Calculated properties

Compound, Symmetry, Case, Method, Remark, ΔHf [eV/atom]
Pt6 Sb1 Si1, "P4/mmm, No. 123", -, MACE-MPA-0 (machine-learned potential), -, -0.25
Li2ZnSi, F-43m, -, PBEsol, -, -0.29
C₇H₆N₄Se, "P1̄, No. 2", -, LDA, doubtful: it includes the strain energy of another functional's geometry, 0.06
Sc₂PtCoGa₄ intermetallic, "Amm2, No. 38", -, PBEsol, -, -0.73
In4 N1 P2 Sb1, "P3m1, No. 156", P3m1 order with 10% unlike pairs, LDA, doubtful: it includes the strain energy of another functional's geometry, -0.02
MgBeHg4Se6, P3m1, -, SCAN+rVV10, doubtful: it includes the strain energy of another functional's geometry, -0.44
Ir₄HgTl₃ intermetallic, "P4/mmm, No. 123", -, r2SCAN, -, 0.58
V5CrMn6, Immm, -, SCAN+rVV10, doubtful: it includes the strain energy of another functional's geometry, -0.15
NbRu₂Cu intermetallic, "P4/mmm, No. 123", -, PET-OMat-S (machine-learned potential), -, -0.06
Hf2CBi, P63/mmc, -, optPBE-vdW, -, -0.63
Ba₂PtPdSn₄ intermetallic, "Amm2, No. 38", -, r2SCAN, -, -0.78
Al2 Fe2 Hf2 Pd1 Rh1, "P4̄m2, No. 115", -, PET-OMat-S (machine-learned potential), -, -0.63
Ba₂LaCoO₆ (barium lanthanum cobalt oxide), "Fm3̄m, No. 225", -, r2SCAN, -, -2.50
CeMnFeGe₂ (cerium manganese iron germanide), "I4̄m2, No. 119", -, MACE-MPA-0 (machine-learned potential), -, -0.47
Al₈Ge (aluminum germanide), "I4/mmm, No. 139", -, PBEsol, -, 0.02
SrBiF₅ (strontium bismuth fluoride), "Immm, No. 71", -, HSE06, -, -3.07
FeCoAl₄O₈ (iron cobalt aluminum oxide), "F4̄3m, No. 216", -, PBEsol, not the ground state, -2.41
Bi4 P3 Se1, "Pm, No. 6", -, HSE06, doubtful: it relaxed to a cell whose proportions differ from the given one's by over 8%, 0.06
C12H24N2Te2, P-1, -, optB86b-vdW, doubtful: it includes the strain energy of another functional's geometry, -0.08
NbMo3Se7Te, P3m1, -, LDA, doubtful: it includes the strain energy of another functional's geometry, -0.70
Be4FePb, F-43m, -, AM05, -, 0.27
KAgO₂ (potassium silver oxide), "C2/c, No. 15", -, PBEsol, -, -0.72
Ti₂FeCo₂ intermetallic, "Immm, No. 71", -, r2SCAN, doubtful: it includes the strain energy of another functional's geometry, -0.10
RbGaTe₂ (rubidium gallium telluride), "Ama2, No. 40", -, PET-MAD-S 1.6 (machine-learned potential), -, -0.82